Calculated properties

Formula, Case, Theory, Remark, net growth per cycle (GPC) of Mo at 300 °C [atoms/nm²], net growth per cycle (GPC) of Mo at 400 °C [atoms/nm²]
"Mo growth on Mo(321) by thermal ALD, half-cycle A: MoO2Br2, half-cycle B: H2", "doses: 10 Pa for 2 s then 100 Pa for 10 s, with 5 s purges", a mean-field microkinetic model on r2SCAN+rVV10//rev-vdW-DF2 (worse than guessing on published processes), "this model missed its lab check; every site acts as a step edge in the model; saturation is unsure, as dense layers rebuild the surface; no growth of Mo, with solid MoO2 favoured; that may be false, as this functional puts deposition too far uphill", 0.00, 0.00